Calculated properties

Formula, Symmetry, Case, Method, Remark, Result
Ti2Mo2Rh, I4/mmm, "(110) surface, 8.8 Å film", vdW-DF, -, density of states N(E) averaged over approximately E_F ± 0.2 eV 0.862 states/eV per atom
Pb3SnSe2Te2, R3m, -, HSE06, -, calculated largest eigenvalue gap in the neighborhood of the Fermi level 0.749 eV; calculated occupied-unoccupied gap 0.749 eV
MgY₂S₄, Cmc2₁, "neutral F interstitial defect, calculated in a cell of 42 atoms", r2SCAN, -, largest displacement magnitude among host-lattice atoms 0.448 angstrom
BaNb₄O₆, P4/mmm, "Pb on the Nb site (5-fold site), with 12.5% lead", r2SCAN, -, lattice parameter a 4.281 angstrom; cell parameter along the c axis 8.242 angstrom; mean distance between the dopant and its 5 nearest neighbours 2.277 angstrom; per-atom volume change ΔV/V_0 4.630 %
La12AgAl3, P4/mmm, "neutral La vacancy (site 2 of 5), 32-atom cell, from the pure elements", r2SCAN, doubtful: the cell's symmetry or starting geometry may have kept it from a lower structure, defect formation enthalpy ΔH_f 1.20 eV
Sc₆SeS₅, C2/m, "(010) surface, 16.5-Å-thick slab", PBEsol, -, E_surf 1.20 J m⁻²
LiAgCl₂, I-42d, "neutral Li vacancy defect, calculated in a cell of 32 atoms", HSE06, -, calculated largest eigenvalue gap in the neighborhood of the Fermi level 3.873 eV; calculated occupied-unoccupied gap 0.000 eV; net magnetic moment of the simulation cell (spin only) 1 Bohr magnetons; highest spin moment of any atom 0.142 Bohr magnetons
ZrTi₃Mn₂, P4/mmm, "Fe on the Mn site, substituted fraction x = 1/8", MS-PBEl, -, density of states N(E) averaged over approximately E_F ± 0.4 eV 0.926 states/eV per atom
Sc₅Sb₄Se, Immm, "neutral native Sc interstitial, calculated in a cell of 30 atoms", r2SCAN, -, largest displacement magnitude among host-lattice atoms 0.678 angstrom
Y₃C, Immm, "(010) surface, 9.9-Å-thick slab", PET-OMat-S (machine-learned potential), -, E_surf 0.61 J m⁻²
AgTeO₃, P2₁/m, "Hg on the Ag site (6-fold site), substituted fraction x = 1/8", MACE-MPA-0 (machine-learned potential), -, substitution energy E_sub 0.02 eV
RhSbS3, -, "Ir substituting for Rh in a sheet, 1 in 8", optPBE-vdW, -, CBM depth below vacuum 4.92 eV
CaYSeS, R3m, "neutral Se vacancy, 28-atom cell, from the pure elements", vdW-DF2, doubtful: it includes the strain energy of another functional's geometry, defect formation enthalpy ΔH_f 4.15 eV
La₃RhAl₃Sn₂, P31m, "Sb on the Sn site, substituted fraction x = 1/6", r²SCAN+SOC, -, substitution energy E_sub -0.52 eV
Cd3HgS3Se, Cm, "(010) surface, 6.3 Å film", LDA, doubtful: it includes the strain energy of another functional's geometry, E_surf 0.50 J m⁻²
Cs₂TeI₄, I4/mmm, "neutral Te vacancy defect, calculated in a cell of 28 atoms", r2SCAN, doubtful, net magnetic moment of the simulation cell (spin only) 2 Bohr magnetons